DFT results

compound & symmetry & functional & remark & B/G ratio & longitudinal acoustic velocity [km s⁻¹] & transverse acoustic velocity [km s⁻¹] & mean acoustic wave velocity [km s⁻¹] & θD [K] & minimum lattice thermal conductivity [W/m-K] \\
\hline
TaV₂Sb & Ama2, #40 & DFT (r2SCAN) & metallic, and in good metals electrons carry most of the heat & 2.03 & 5.30 & 2.89 & 3.22 & 381 & 0.97 \\
Ba₅LaSi₆ & Pnma, #62 & DFT (r2SCAN) & metallic, and in good metals electrons carry most of the heat & 1.55 & 3.90 & 2.30 & 2.55 & 239 & 0.47 \\
Na5SiAs3 & P21/c & DFT (r2SCAN) & - & 1.81 & 4.16 & 2.35 & 2.61 & 275 & 0.62 \\
Ca₂IrPtAl₄ & Amm2, #38 & DFT (r2SCAN) & metallic, and in good metals electrons carry most of the heat & 1.49 & 4.53 & 2.70 & 2.99 & 327 & 0.75 \\